Crystal; System; Theory; Remark; Ir 4f7/2 core-level binding energy relative to EF (calibrated against one experimental peak) [eV]; Iridium 4f7/2 core-electron binding energy shift (ΔCEBE) from the same level in the substrate [eV]; Initial-state Ir 4f7/2 chemical shift referenced to the substrate signal [eV]; Final-state component of the Ir 4f7/2 CLS (referenced to the substrate line) [eV]
pristine iridium (111) substrate; "surface Ir atom (bonded to 9 Ir, and to Ga of the adsorbate; level with the adsorbate-free surface's top heavy atom; one of 3 alike) beside reacted GaMe3 (split into CH3Ga (on Ir) and 2 × CH3 (on Ir)), coverage 0.98 per nm²"; r2SCAN ΔSCF on r2SCAN+rVV10 geometries; "its lab check passed, but had no case like this; other products may be lower"; 60.30; -0.51; -0.57; 0.06